Calculated properties

intermetallic CsBaSrPt (P3m1, #156); r2SCAN+rVV10; crystallographic density Dx 4.33 g/cm^3; crystal binding energy relative to isolated atoms 3.20 eV/atom; DOS(EF) 0.582 per eV per atom
Mo₆SbS₈ (R3̄, #148); r2SCAN meta-GGA; magnetization M 0.0 μ_B/atom
lanthanum rhodium boride LaRh₄B₄ (P4₂/n, #86); r2SCAN meta-GGA; magnetization M 0.0 μ_B/atom
HfO2: monoclinic HfO2 with 1 Al added, and 1 Hf and 2 O removed, in charge state +1, structure 2bbab8; PBEsol; total energy change from the initial state -0.29 eV
ThSnS3 (Pnma); r2SCAN+rVV10; cell volume per atom 25 Å³/atom
intermetallic Th₂Ru₂Al (Immm, #71), (112) face; r2SCAN meta-GGA; γ_surf 1.1 J m⁻²
yttrium silver sulfide YAgS₂ (I4₁md, #109); r2SCAN+rVV10; formation energy -1.6 eV/atom
La2Si (I4/mcm); DFT (PBE); cell volume per atom 30 Å³/atom
B2 MgAu (Pm3̄m, #221), (110) face; PET-MAD; transition-state energy ETS for dissociative adsorption of NH₃ (ML force field for both relaxation and energies) 0.39 eV; ΔE_ads of undissociated NH₃ (relaxed and computed with an ML potential) -0.92 eV; NH₃ dissociation final-state energy EFS (adjacent fragments, ML potential energies and geometries) -0.93 eV
nickel aluminum silicide NiAlSi (F4̄3m, #216); r2SCAN meta-GGA; crystallographic density Dx 4.59 g/cm^3; formation energy with respect to competing phases -10 meV per atom; crystal binding energy relative to isolated atoms 4.83 eV/atom; DOS(EF) 0.33 per eV per atom
Hg knocked out of GaP at −1.72% strain; PBEsol Born-Oppenheimer dynamics with relativistic knock-on kinematics; critical electron energy for knock-on displacement 434 keV
TiBH (R3̄m, #166); r2SCAN meta-GGA; formation energy -0.8 eV/atom
intermetallic RuIr₂Zn (I4̄m2, #119); r2SCAN meta-GGA; crystallographic density Dx 16.55 g/cm^3; formation energy with respect to competing phases 128 meV per atom; crystal binding energy relative to isolated atoms 5.52 eV/atom; DOS(EF) 0.78 per eV per atom
TiN on 1.8 nm HfO2 and 0.7 nm SiO2, cap plane with 1 Ti, oxygen plane with 1 N; LDA; threshold voltage Vth -0.0322 V; log₁₀ Jg -2.47 A/cm²; channel sheet carrier density 11.7 10¹²/cm²; effective metal work function 4.17 eV; interface separation work (W_sep) 5.83 J m⁻²
protactinium arsenide PaAs₂ (P4/nmm, #129); DFT (PBE); crystallographic density Dx 9.62 g/cm^3; formation energy with respect to competing phases -111 meV per atom; crystal binding energy relative to isolated atoms 5.23 eV/atom; DOS(EF) 0.68 per eV per atom
lithium bismuth oxide LiBiO₃ (C2/m, #12); r2SCAN with spin-orbit coupling; VBM spin splitting (r2SCAN) 0.000 meV; valence-band-edge Rashba constant calculated with r²SCAN 0.00 eV Å; CBM spin splitting (r2SCAN) 0.000 meV; αR (CBM, r2SCAN) 0.00 eV Å; ΔE_valley (VBM, r2SCAN) 0.000 meV